Measurements on HfO2 (phase not stated) find an electron affinity of 2.7 eV. ferroelectric orthorhombic hafnium oxide (100) (t_film = 5.2 Å) was studied in DFT (PBE), where its CBM depth below vacuum equals 3.41 eV.

Within SCAN, the (100) surface of Ga3Al2As5 in Imm2 (8.1 Å film) is found to have a CBM depth below vacuum of 4.00 eV.

The (11-20) surface of NaBiS2 in R-3m (4.1 Å film) was studied in hybrid DFT (HSE06), where its CBM depth below vacuum equals 2.43 eV.

A sheet of Ge2TeSe in Pmc21 (2 layers) was studied in rev-vdW-DF2 (remark: doubtful: the cells may differ in a second way, such as a distortion that only some of them made, so their differences needn't come from the stated change), where its CBM depth below vacuum equals 3.90 eV.

Within DFT (PBE), InGaAsSb (11-20) in R3m (t_film = 8.8 Å) is found to have a CBM depth below vacuum of 4.00 eV.

Within DFT (LDA), a sheet of α-PbO in P4/nmm (2 layers) is found to have a CBM depth below vacuum of 2.65 eV.

A (10-10) thin film of GaN (gallium nitride) (thickness of about 8 Å, with substitution of the outermost Ga by Al) was studied in DFT (PBE), where its CBM depth below vacuum equals 3.57 eV.

Al3PAsSb (010) in Imm2 (t_film = 8.2 Å) was studied in DFT (PBE), where its CBM depth below vacuum equals 4.21 eV.

A free-standing 2D crystal of Hf2ZrSe6 in C2/m (2 layers thick) was studied in PBE+D3(BJ), where its CBM depth below vacuum equals 5.11 eV.

Y2ScInN4 (11-20) in R-3m (t_film = 6.7 Å) was studied in DFT (PBEsol), where its CBM depth below vacuum equals 2.60 eV.

A (11-20) film of B2NP (about 7 Å thick (on the ordered crystal's own axes), with As for the outermost P) was studied in r²SCAN+D4, where its CBM depth below vacuum equals 4.43 eV.

ordered Ga0.5Al0.5P (11-20) in R3m (t_film = 7.8 Å) was studied in RPBE, where its CBM depth below vacuum equals 3.97 eV.

A free-standing 2D crystal of SnSSe was studied in HSEsol, where its CBM depth below vacuum equals 5.20 eV.

The (110) surface plane of Li4NH (lithium nitride hydride) in I41/a (t_film = 3.4 Å) was studied in DFT (PBEsol), where its CBM depth below vacuum equals 1.46 eV.

Within DFT (r2SCAN), a (0001) thin film of SiO2 (silica) (thickness of about 7 Å, with substitution of the outermost O by Se) is found to have a CBM depth below vacuum of 3.96 eV.

In the lab, InP (cubic, F-43m) shows an electron affinity of 4.38 eV. Within DFT (PBEsol), the (10-10) surface of wurtzite InP in P63mc (14.6 Å film) is found to have a CBM depth below vacuum of 4.28 eV.

A (001) thin film of PbSe (lead selenide) (thickness of about 9 Å, with substitution of the outermost Pb by Mg) was studied in WC, where its CBM depth below vacuum equals 4.69 eV.

A free-standing 2D crystal of In2Sb2Te5Se was studied in DFT (PBEsol) (remark: doubtful), where its CBM depth below vacuum equals 4.53 eV.

Within HSE03, the (111) surface plane of cubic diamond (carbon) (10.3 Å film with H-terminated surfaces) is found to have a CBM depth below vacuum of 0.66 eV.

Within DFT (LDA), the (101) surface plane of β-copper(I) tetraiodomercurate(II) in I-42m (t_film = 16.7 Å) is found to have a CBM depth below vacuum of 4.73 eV.

Neutral V(Se) in a sheet of PtSe2 (platinum diselenide) (36 atoms/cell) was studied in DFT (PBE) (remark: doubtful), where its CBM depth below vacuum equals 4.68 eV.

Within DFT (PBE), zincblende Si0.5Ge0.5 (110) (9.8 Å film with H-terminated surfaces) is found to have a CBM depth below vacuum of 3.35 eV.

The (110) surface of half-Heusler ScNiSb in F-43m (4.3 Å film) was studied in DFT (PBE), where its CBM depth below vacuum equals 3.40 eV.

As measured, ZrO2 (phase not stated) has an electron affinity of 2.5 eV. Within HSE06@PBE, the (010) surface plane of baddeleyite (zirconia) (t_film = 10.4 Å) is found to have a CBM depth below vacuum of 1.30 eV.